orthorhombic Sc4AlN5 (Immm, orthorhombic) | r2SCAN (remark: doubtful) | mean electron effective mass: 0.29 electron masses
triclinic BaBO3 (P1, triclinic) | PBEsol | mean electron effective mass: 0.93 electron masses
hexagonal SrSiTeO6 (P-6c2, hexagonal) | PBEsol | mean electron effective mass: 0.54 electron masses
H2Pb2Se2BrCl (Cm) | MVS | mean electron effective mass: 0.68 electron masses